Computed values

compound	system	theory	remark	initial-state Ga 1s binding-energy shift (relative to its element's mean in the defect-free film) [eV]	initial-state Ga 1s binding-energy shift (relative to the same atom without the defect) [eV]
a-In-Ga-O (cation ratio In:Ga = 1:5)	Ga atom (bonded to 5 O; 2.42 Å from the defect) at interstitial H (charge -1; as H on metal; nearest metals Ga at 1.6 Å, Ga at 2.3 Å, Ga at 2.4 Å, Ga at 2.9 Å and In at 3.2 Å)	r2SCAN meta-GGA	not checked against measurements; a learned potential made the glass; usually not the lowest form at this charge; without the cell's charged background, about 0.2 eV higher per unit of positive charge; with the core hole its sign may differ	0.37	0.19
a-In-Ga-O (cation ratio In:Ga = 1:2)	Ga atom (bonded to 4 O; 2.56 Å from the defect) at an O vacancy holding one H (charge +1; as H on metal; the missing O was bonded to 1 In and 2 Ga; nearest metals Ga at 1.7 Å, In at 2.0 Å, Ga at 2.6 Å, Ga at 3.3 Å and In at 3.4 Å)	r2SCAN meta-GGA	not checked against measurements; a learned potential made the glass; without the cell's charged background, about 0.2 eV higher per unit of positive charge; with the core hole its sign may differ	0.88	0.58
a-Ga-Zn-O (cation ratio Ga:Zn = 5:1)	Ga atom (bonded to 4 O; 3.38 Å from the defect) at an O vacancy holding two H (charge +2; as one H on metal and a hydroxyl; the missing O was bonded to 2 Ga and 1 Zn; nearest metals Ga at 1.8 Å, Ga at 2.1 Å, Zn at 2.5 Å, Ga at 2.9 Å and Ga at 3.1 Å)	r2SCAN meta-GGA	not checked against measurements; a learned potential made the glass; without the cell's charged background, about 0.2 eV higher per unit of positive charge; with the core hole its sign may differ	0.80	0.45
amorphous oxide with a metal composition of In:Ga:Zn = 1:4:1	Ga atom (neighbours O at 1.86, 1.86, 1.96, 1.97 and 1.99 Å; nearest metal Zn at 2.87 Å; 3.83 Å from the defect) at an O vacancy (charge +2; the missing O was bonded to 2 Ga and 1 Zn; nearest metals Ga at 2.2 Å, Zn at 2.5 Å, Ga at 2.9 Å, Ga at 3.0 Å and Ga at 3.2 Å)	r2SCAN meta-GGA	not checked against measurements; a learned potential made the glass; includes a lasting rearrangement of the glass; without the cell's charged background, about 0.2 eV higher per unit of positive charge; with the core hole its sign may differ	-0.61	-0.40